First-principles data

[DFT-r2SCAN] ZnO, Si–Cu defect pair (Si_Zn–Cu_Zn), net charge +1 e (remark: such values missed their lab check, which had only other elements): initial-state chemical shift of the zinc 2p binding energy, referenced to the perfect lattice, for the atom with the higher value of 2 distinct kinds lying 4.1 Å from the centre of the defect = 0.20 eV, average change in zinc 2p binding energy from its perfect-crystal value for 2 atoms 4.4 Å from the defect center (initial-state approximation) = 0.76 eV, average change in zinc 2p binding energy from its perfect-crystal value for 2 atoms 4.5 Å from the defect center (initial-state approximation) = 0.72 eV, Zn 2p XPS binding energy shift from the pristine host (initial-state approximation, one atom 4.7 Å away from the defect center) = 0.20 eV